Compound; Case; Method; Remark; Log10 of the rate constant of the reaction from the adsorbed state in s⁻¹ (250 °C)
a-HfO2 (6.7 OH/nm²); "reaction SiMe3(NEt2) → SiMe3* + NEt2* (with one of the surface's OH pulled off it and onto the Si, so that the unit has no bond to the surface; SiMe3(NEt2) = (diethylamino)trimethylsilane), surface cell area 1.19 nm², p = 10 Pa"; transition-state theory on optB88-vdW//r2SCAN+rVV10; "r2SCAN+rVV10 missed its lab check on sticking probabilities; one patch of a glass that a learned potential made; with estimated vibrations"; -5.7
methyl-terminated amorphous SiO2 with residual OH (2.8 Si-CH3 and 1.4 OH per nm²), a model of SiOCH; "reaction Ru(tmm)(CO)3 → Ru(tmm)(CO)2* + CO (Ru(tmm)(CO)3 = tricarbonyl(trimethylenemethane)ruthenium) at a full inhibitor layer of bis(dimethylamino)dimethylsilane (bound by SiMe2(NMe2)2 + H* → SiC4H12N* + C2H7N; 0.7 per nm²), surface cell area 1.45 nm², p = 10 Pa"; transition-state theory on ωB97M-V//r2SCAN+rVV10; "not checked against measurements; a spectator ligand has slipped on or left its metal; from a constrained structure, not a true saddle; one patch of a glass that a learned potential made; the constraint may raise the top; the slab may have a lower form; the true top may be higher; with estimated vibrations"; -8.1